DFT results

When ZrC (Fm-3m) is measured, the mean surface energy is 0.9 J/m². The (001) surface of rock-salt ZrC (Fm-3m) (4.7 Å film) was studied in GGA-PBE, where its surface formation energy equals 1.65 J m⁻².
the ordered Nb0.5Ta0.5C(1 1 0) surface (P4/mmm) (11.2-Å-thick slab) was studied in LDA (remark: doubtful: it includes the strain energy of another functional's geometry), where its surface formation energy equals 1.99 J m⁻².
The (0 0 1) surface plane of FeF2 (iron(II) fluoride) (P42/mnm) (4.2-Å-thick slab) was studied in GGA-PBEsol (remark: not the ground state), where its surface formation energy equals 0.58 J m⁻².
the ordered Ga0.4Al0.6As0.8Sb0.2(11-20) surface (R3m) (8.1-Å-thick slab) was studied in r²SCAN, where its E_vac − E_CBM equals 4.12 eV.
V2Mn (P-3m1) was studied in GGA-PBE, where its frequency of the lowest Γ-point optical mode (negative values denote imaginary frequencies) equals 254.2 cm^-1.
A neutral native Hf interstitial (Hf_{i}) in Hf2Zr2CN2 (R3m) (28-atom supercell) was studied in GGA-PBEsol, where its density of states within about 0.4 eV of the Fermi energy equals 0.354 states/eV per atom.
the KO3Br(11-20) surface (R3m) (14.8-Å-thick slab) was studied in r2SCAN+D3(BJ)-ATM, where its surface formation energy equals 0.27 J m⁻².
A neutral P-on-As antisite defect (PAs) (site 2 of 2) in ordered InP0.4As0.4Sb0.2 (Cm) (30-atom supercell, elemental reference states) was studied in PET-OMat-S+D3(BJ) (machine-learned potential), where its energy of formation equals -0.01 eV.